Simulation summary

tetragonal Pb₃HgTe₄ in P4/mmm, pressurized to 2 GPa
functional: r2SCAN
reflectance at 589 nm: 59.84 %
n(193 nm): 1.365
optical extinction coefficient at a wavelength of 193 nm: 1.333

tetragonal Pb₅S₂SeTe₂ in I4mm
functional: r2SCAN
reflectance at 589 nm: 48.89 %
n(589 nm): 5.045
optical extinction coefficient at a wavelength of 589 nm: 1.716
n(193 nm): 1.102
optical extinction coefficient at a wavelength of 193 nm: 1.668

CrIrTe in Cmcm, at 2 GPa
functional: r2SCAN+D3(BJ)
reflectance at 589 nm: 55.87 %
n(589 nm): 4.970
optical extinction coefficient at a wavelength of 589 nm: 3.068
n(193 nm): 1.516
optical extinction coefficient at a wavelength of 193 nm: 1.940

tetragonal PICl₆ in P-42₁m, pressurized to 2 GPa
functional: rev-vdW-DF2
reflectance at 589 nm: 18.62 %
n(589 nm): 2.518
optical extinction coefficient at a wavelength of 589 nm: 0.024
n(193 nm): 1.941
optical extinction coefficient at a wavelength of 193 nm: 0.814

HfMn3Ga8 in P3m1, at 3 GPa
functional: r2SCAN
reflectance at 589 nm: 64.57 %
n(589 nm): 3.606
optical extinction coefficient at a wavelength of 589 nm: 4.415
n(193 nm): 0.926
optical extinction coefficient at a wavelength of 193 nm: 2.721

spinel zinc gallate
functional: HSE06+BSE
reflectance at 589 nm: 11.08 %
n(589 nm): 1.998
experiment: refractive index 2.074 (spinel, single crystal, at 300 nm, ellipsometry)

tetragonal dichromium boride in I4/mcm
functional: WC
reflectance at 589 nm: 56.12 %
n(589 nm): 3.546
optical extinction coefficient at a wavelength of 589 nm: 3.414
n(193 nm): 1.368
optical extinction coefficient at a wavelength of 193 nm: 2.225

cubic VMo₃ in Fm-3m, pressurized to 7.5 GPa
functional: TPSS
reflectance at 589 nm: 61.40 %
n(589 nm): 3.924
optical extinction coefficient at a wavelength of 589 nm: 4.052
n(193 nm): 0.768
optical extinction coefficient at a wavelength of 193 nm: 3.191